SnAgBaNaSe$_{4}$ [I$\bar{4}$]
functional: GGA-PBEsol
remark: without LO-TO splitting
highest zone-center phonon frequency: 229 cm-1

Sr2ScLaIr [P4/mmm]
functional: HISS
remark: without LO-TO splitting
highest zone-center phonon frequency: 163 cm-1

SnMnCa [P4/nmm]
functional: HSE
remark: not the ground state; without LO-TO splitting
highest zone-center phonon frequency: 199 cm-1

ordered InAl$_{0.5}$Ga$_{0.5}$BN$_{3}$ [P1]
functional: GGA-PBEsol
remark: without LO-TO splitting
highest zone-center phonon frequency: 1276 cm-1

ordered In$_{0.2}$Ga$_{0.4}$Al$_{0.4}$N [R3m]
functional: SevenNet-l3i5 (machine-learned potential)
remark: without LO-TO splitting
highest zone-center phonon frequency: 754 cm-1

PbSnGe$_{2}$Si$_{8}$ [P1], -1.2% biaxial strain in the (010) plane
functional: PET-OMat-S (machine-learned potential)
remark: without LO-TO splitting
highest zone-center phonon frequency: 496 cm-1

SrCaCdAsSb [Cmc21]
functional: GGA-PBEsol
remark: without LO-TO splitting
highest zone-center phonon frequency: 218 cm-1

BaKAs [F$\bar{4}$3m]
functional: PET-OMat-S (machine-learned potential)
remark: without LO-TO splitting
highest zone-center phonon frequency: 122 cm-1

AlNi$_{2}$Mg [P4/mmm]
functional: r²SCAN
remark: without LO-TO splitting
highest zone-center phonon frequency: 332 cm-1

Ti$_{2}$Ge$_{5}$C$_{7}$ [R3m], on the lattice of Ti2Si5C7
functional: HSE
remark: without LO-TO splitting
highest zone-center phonon frequency: 891 cm-1

ordered Ga$_{0.25}$Al$_{0.25}$In$_{0.5}$P$_{0.25}$As$_{0.75}$ [Pmm2]
functional: r²SCAN
remark: without LO-TO splitting
highest zone-center phonon frequency: 348 cm-1

ordered In$_{0.5}$Ga$_{0.5}$N [R$\bar{3}$m], on the lattice of ScGaN2
functional: PET-OMat-S (machine-learned potential)
remark: without LO-TO splitting
highest zone-center phonon frequency: 599 cm-1